First-principles data

Task: estimate the r2SCAN result for Sc6RhSe2 (space group P-62m, no. 189).
Answer: partial DOS of Sc 3d states at EF per eV and Sc atom 1.04, partial DOS of Rh 4d states at EF per eV and Rh atom 0.39 and partial DOS of Se 4p states at EF per eV and Se atom 0.046

Q: What does r2SCAN give for BaFeRuP2 (space group I-4m2)?
A: The partial DOS of Ba 5d states at EF per eV and Ba atom is 0.063, the partial DOS of Fe 3d states at EF per eV and Fe atom is 0.44, the partial DOS of Ru 4d states at EF per eV and Ru atom is 0.39 and the partial DOS of P 3p states at EF per eV and P atom is 0.062.

Q: What does r2SCAN give for AgAu4Zn2Al (space group R-3m, no. 166)?
A: The partial DOS of Ag 4d states at EF per eV and Ag atom is 0.041, the partial DOS of Au 5d states at EF per eV and Au atom is 0.064, the partial DOS of Zn 3d states at EF per eV and Zn atom is 0.005 and the partial DOS of Al 3p states at EF per eV and Al atom is 0.32.

Task: estimate the r2SCAN result for V2Au3Sb4 (space group P63/mmc, no. 194).
Answer: partial DOS of V 3d states at EF per eV and V atom 0.79, partial DOS of Au 5d states at EF per eV and Au atom 0.10, partial DOS of Sb 5s states at EF per eV and Sb atom 0.019 and partial DOS of Sb 5p states at EF per eV and Sb atom 0.28